Calculated properties

With r2SCAN+rVV10, we obtain for a free-standing ZrO$_{2}$ slab (parent phase: tetragonal P42/nmc, orientation: (100), cation layers: 8) (indexed to lattice parameters 3.6, 3.6 and 5.2 Å, clean slab with relaxed in-plane lattice vectors, areas of the bulk-truncated slab) (remark: not checked against measurements; the film left that phase as it relaxed, and what it became depends on the search) a CN_eff (cation layer 1 from the surface, two-face average) of 5.9, a CN_eff (cation layer 2 from the surface, two-face average) of 6.7, a CN_eff (cation layer 3 from the surface, two-face average) of 6.6 and a CN_eff (cation layer 4 from the surface, two-face average) of 6.6.
Calculations on Ag on Al's site in RuAl (space group Pm-3m) with PBEsol on r2SCAN geometries (remark: not checked against measurements) yield an E$_{sol}$(Ag), μ_Ag = E$_{bulk}$(Ag), μ_Al = E$_{bulk}$(Al) of 3.25 eV.
With DFT-LDA, we obtain for tetragonal (P42/nmc) HfO2 with Ba on 3.12% of the cation sites and compensating vacancies on 1.56% of the O sites (clamped to the polar phase's (001) plane at -2% biaxial strain, in its own lowest orientation, one quasi-random Hf31BaO63 cell) (remark: the same calculation in r2SCAN+rVV10 missed its lab check; the tetragonal cell is distorted, and is tetragonal only on average) a tr(ε^S)/3 (static, relative) of 29.1, a clamped static out-of-plane κ for a fourfold axis lying in the film plane of 27.4, a minimum principal value of the static relative permittivity tensor at fixed strain of 25.2, an intermediate principal static κ at fixed strain of 26.5 and a highest principal component of the static clamped-strain permittivity of 35.5.
With B2GP-PLYP-D3(BJ)//ωB97X-D3(BJ), we obtain for the gas-phase dissociative ionization e⁻ + FeBr(CO)3 → FeBr(CO)2⁺ + CO + 2 e⁻ (remark: not checked against measurements; a ground state's spin is unsure) a thermodynamic energy threshold E$_{thr}$ at 0 K of 9.23 eV.